Simulation summary

According to Meep, on r2SCAN, NbVO2 (space group R-3m) has an image contrast of the mask's dense lines of 97.3 % and a mask-induced best-focus difference between two pitches of 6.8 nm.
At the Meep, on r2SCAN level, cubic Laves phase Ir₂La shows an image contrast of the mask's dense lines of 92.8 % and a mask-induced best-focus difference between two pitches of 9.9 nm.